With GGA-PBEsol, we obtain for K2SbNbO6 (space group Pmm2) (-2% biaxial strain in the (100) plane) a lattice constant a of 4.011 angstrom, a b-axis lattice constant of 7.770 angstrom, a lattice parameter c of 3.925 angstrom, a ρ_calc of 5.279 g/cc, a nearest-neighbor distance averaged over all atoms of 2.122 angstrom and a minimum first-shell distance around Nb of 1.942 angstrom.
Calculations on CaLa2SnO6 (calcium lanthanum tin oxide) (space group No. 148) (pressure: 3 GPa) with GGA-PBEsol yield a lattice constant a of 5.903 angstrom, a lattice parameter c of 13.91 angstrom, a ρ_calc of 6.319 g/cc, a nearest-neighbor distance averaged over all atoms of 2.133 angstrom and a mean distance between the lanthanum site and the 3 closest atoms of 2.331 angstrom.
With GGA-PBEsol, we obtain for WMoN2 (tungsten molybdenum nitride) (space group No. 12) (under uniaxial strain of +0.8% in the [010] direction) a lattice constant a of 12.38 angstrom, a b-axis lattice constant of 2.853 angstrom, a lattice parameter c of 7.506 angstrom, a ρ_calc of 12.87 g/cc, a nearest-neighbor distance averaged over all atoms of 2.160 angstrom and a minimum first-shell distance around W of 2.153 angstrom.
Calculations on AuAgZn6 intermetallic (space group No. 166) (pressure: 2.5 GPa) with GGA-PBE yield a lattice constant a of 4.408 angstrom, a lattice parameter c of 21.67 angstrom, a ρ_calc of 9.524 g/cc, a nearest-neighbor distance averaged over all atoms of 2.687 angstrom, a minimum first-shell distance around Zn of 2.676 angstrom and a maximum distance from Zn to its first-shell neighbors of 3.149 angstrom.
Calculations on HfSSe (space group No. 12) (pressure: 6 GPa) with PBE+D3(BJ) yield a lattice constant a of 12.73 angstrom, a b-axis lattice constant of 3.559 angstrom, a lattice parameter c of 6.155 angstrom, a ρ_calc of 7.826 g/cc, a nearest-neighbor distance averaged over all atoms of 2.545 angstrom and a minimum first-shell distance around Hf of 2.509 angstrom.
Calculations on Gd2O3 (space group P-4m2) with GGA-PBEsol yield a lattice constant a of 3.787 angstrom, a lattice parameter c of 5.550 angstrom, a ρ_calc of 7.561 g/cc and a nearest-neighbor distance averaged over all atoms of 2.286 angstrom. In the lab, Gd2O3 (Ia-3) shows a density of 7.407 g/cm³ (291 K, pycnometry).
Calculations on Pb3SSeTe (space group Imm2) with GGA-PBE yield a lattice constant a of 4.408 angstrom, a b-axis lattice constant of 6.296 angstrom, a lattice parameter c of 13.28 angstrom, a ρ_calc of 7.749 g/cc and a nearest-neighbor distance averaged over all atoms of 3.044 angstrom.
With GGA-PBE, we obtain for SrTaNb2C6 (strontium tantalum niobium carbide) (space group No. 8) ((010) in-plane biaxial strain of -1.2%) a lattice constant a of 6.832 angstrom, a b-axis lattice constant of 11.67 angstrom, a lattice parameter c of 3.316 angstrom, a ρ_calc of 6.965 g/cc, a nearest-neighbor distance averaged over all atoms of 1.728 angstrom and a minimum first-shell distance around Sr of 2.701 angstrom.
Calculations on SrPbZr2O6 (strontium lead zirconium oxide) (space group No. 25) with GGA-PBEsol yield a lattice constant a of 4.113 angstrom, a b-axis lattice constant of 8.260 angstrom, a lattice parameter c of 4.215 angstrom, a ρ_calc of 6.648 g/cc, a nearest-neighbor distance averaged over all atoms of 2.145 angstrom and a minimum first-shell distance around O of 1.992 angstrom.
Calculations on CaCrFeO4 (calcium chromium iron oxide) (space group No. 59) with PBE+U yield a lattice constant a of 5.997 angstrom, a b-axis lattice constant of 11.16 angstrom and a lattice parameter c of 5.169 angstrom.
Calculations on PtPdAuCd (space group P2/m) (-1.5% biaxial strain in the (001) plane) with GGA-PBEsol yield a lattice constant a of 4.769 angstrom, a b-axis lattice constant of 2.845 angstrom, a lattice parameter c of 4.947 angstrom, a ρ_calc of 15.93 g/cc, a nearest-neighbor distance averaged over all atoms of 2.776 angstrom and a minimum first-shell distance around Au of 2.776 angstrom.
With GGA-PBEsol, we obtain for CrNbN2 (chromium niobium nitride) (space group No. 187) (ferromagnetic (0001) sheets with alternating magnetization) a lattice constant a of 2.825 angstrom, a lattice parameter c of 5.405 angstrom, a ρ_calc of 7.686 g/cc and a nearest-neighbor distance averaged over all atoms of 2.089 angstrom.